Simulation summary

HSE06 gives the (010) surface plane of Pb<sub>3</sub>S<sub>2</sub>Se [No. 15] (19.0 Å thick layer) an E<sub>vac</sub> − E<sub>CBM</sub> of 4.0 eV.

MACE-MPA-0+D3(BJ) (machine-learned potential) gives the (10-10) surface plane of SrCa<sub>2</sub>O<sub>3</sub> [No. 164] (9.0 Å thick layer) a γ<sub>surf</sub> of 2.1 J/m^2.

r2SCAN+rVV10 gives FeCo<sub>2</sub>Ge<sub>2</sub> [No. 51] a density of electronic states g(E) within roughly 0.4 eV on either side of the Fermi level of 0.630 states/eV per atom, a spin polarization around the Fermi energy of -34.08 % and a maximum spin magnetic moment on a single atom of 2.755 μB.

HSE06 predicts that a platinum substitutional on palladium (site 3 of 3) in ordered SrPd<sub>2</sub>Ge<sub>1.5</sub>Si<sub>0.5</sub> [No. 115] (on 1 of 16 sublattice sites) has a density of electronic states g(E) within roughly 0.4 eV on either side of the Fermi level of 0.412 states/eV per atom.

HISS+SOC predicts that the (10-10) surface of Co2Ga2Ge [P-3m1] (13.7 Å film) has a computed bandgap of 0.0 eV.

r2SCAN gives TiNi<sub>5</sub> [No. 216] a cell volume per atom of 11 A^3/atom.

r2SCAN predicts that Y<sub>3</sub>CuAl<sub>3</sub> [No. 2] has a density of electronic states g(E) within roughly 0.4 eV on either side of the Fermi level of 0.738 states/eV per atom.

r2SCAN gives the (110) surface plane of MgTaRuIr [No. 216] (15.4 Å thick layer) a γ<sub>surf</sub> of 2.7 J/m^2.